formula  symmetry  functional  mixing enthalpy (reference states: Sr and Mg, both in space group P63/mmc) [meV per atom]
SrMg3  P6_3/mmc, no. 194  GGA-PBE  -16.16